Simulation summary

Formula; Space group; Case; Functional; Volume [Å^3/atom]
TiW3; #10; under uniaxial strain of +0.75% in the [001] direction; LDA; 15
Cd2SeTe; P3m1; +0.8% biaxial strain in the (0001) plane; PBE; 33